Calculated properties

Q: What does r2SCAN+D3(BJ) give for a sheet of W2Mo3S2Se8 (Cm) (2 layers) (remark: doubtful)?
A: The electron affinity (EA) is 3.99 eV.

Q: What does r2SCAN give for the (10-10) surface of Hf6ZrTi2 (P6/mmm) (4.2 Å film)?
A: The mean nearest-neighbour distance is 2.818 angstrom, the extent of the slab's atomic coordinates along the surface normal is 2.800 angstrom and the minimum atomic pair distance r_min is 2.507 angstrom.

Task: estimate the PBEsol result for Bi-site In in Ni5GaBi (P4/mmm, #123) (1 in 4).
Answer: substitutional energy -0.16 eV

Task: estimate the PBEsol result for the (10-11) surface of Mg2Rh3Ge2 (R-3m) (3.6 Å film).
Answer: vacuum work function 3.76 eV